Task: estimate the PET-OMAD-S (machine-learned potential) result for ScRhH$_{6}$ (space group R$\bar{3}$m).
Answer: mean atomic volume 7.1 Å³/atom

Task: estimate the HSE12 result for Mg$_{2}$Pd$_{3}$Zn (space group P4/mmm).
Answer: mean atomic volume 15.2 Å³/atom

Q: What does DFT-PBEsol give for Tl$_{3}$In$_{2}$Cl$_{2}$Br$_{3}$ (space group Cm)?
A: The mean atomic volume is 33.4 Å³/atom.

Q: What does SCAN+rVV10 give for Ru$_{2}$N (space group R$\bar{3}$m) (external pressure of 8 GPa)?
A: The mean atomic volume is 10.6 Å³/atom.

Q: What does PET-OMat-S (machine-learned potential) give for Zn$_{7}$Rh (space group Fm$\bar{3}$m)?
A: The mean atomic volume is 14.4 Å³/atom.

Q: What does SOGGA11 give for SnSi$_{6}$C (space group Pm)?
A: The mean atomic volume is 18.3 Å³/atom.

Task: estimate the DFT-HSE06 result for Ti$_{2}$Rh$_{6}$B (space group Fm$\bar{3}$m).
Answer: mean atomic volume 13.2 Å³/atom

Task: estimate the DFT-PBEsol result for TaMoSiC$_{3}$ (space group P3m1).
Answer: mean atomic volume 12.2 Å³/atom

Task: estimate the DFT-r2SCAN result for Mg$_{3}$Rh$_{2}$PdIn$_{3}$ (space group P$\bar{6}$2m).
Answer: mean atomic volume 17.7 Å³/atom

Q: What does DFT-r2SCAN give for LaIrPoO$_{6}$ (space group P312)?
A: The mean atomic volume is 14.7 Å³/atom.

Q: What does DFT-HSE06 give for LaHfGe (space group P4/nmm)?
A: The mean atomic volume is 25.5 Å³/atom.

Task: estimate the DFT-PBEsol result for In$_{2}$BiSb (space group P$\bar{4}$m2).
Answer: mean atomic volume 36.3 Å³/atom

Q: What does PET-OMAD-S (machine-learned potential) give for LaY$_{2}$NC$_{2}$ (space group P$\bar{3}$m1) ((0001) biaxial strain, ε = +1%)?
A: The mean atomic volume is 16.8 Å³/atom.

Q: What does PET-OMAD-S (machine-learned potential) give for Zr$_{2}$TiCu (space group P4/mmm)?
A: The mean atomic volume is 18.2 Å³/atom.

Q: What does DFT-r2SCAN give for Na2BrCl (space group P4/mmm)?
A: The mean atomic volume is 24.1 Å³/atom.

Task: estimate the BEEF-vdW result for HgBeS$_{2}$ (space group Cm).
Answer: mean atomic volume 20.0 Å³/atom

Q: What does DFT (LDA) give for Hg2GeSiBi4 (space group I-4)?
A: The mean atomic volume is 32.8 Å³/atom.

Q: What does DFT-r2SCAN give for InGa$_{5}$P$_{3}$Sb$_{3}$ (space group P3m1) (external pressure of 3 GPa)?
A: The mean atomic volume is 24.2 Å³/atom.

Task: estimate the PET-MAD-S 1.6+D3(BJ) (machine-learned potential) result for RbAuS$_{2}$ (space group P4/mbm).
Answer: mean atomic volume 26.0 Å³/atom

Q: What does DFT-r2SCAN give for YZn2 (space group P-62m)?
A: The mean atomic volume is 19.6 Å³/atom.

Task: estimate the PET-MAD-S 1.6 (machine-learned potential) result for InAlAsSb (space group Pmm2) ((100) biaxial strain, ε = -1.2%).
Answer: mean atomic volume 28.3 Å³/atom

Task: estimate the rMS-RPBEl result for Sc$_{2}$Cu$_{2}$GeSn (space group P3m1).
Answer: mean atomic volume 17.9 Å³/atom

Task: estimate the r2SCAN+SOC result for InGeGaTe$_{3}$ (space group I4mm) ((100) biaxial strain, ε = +2%).
Answer: mean atomic volume 29.0 Å³/atom

Task: estimate the r2SCAN+D3(BJ) result for BaLaSi$_{2}$ (space group Cmcm).
Answer: mean atomic volume 28.6 Å³/atom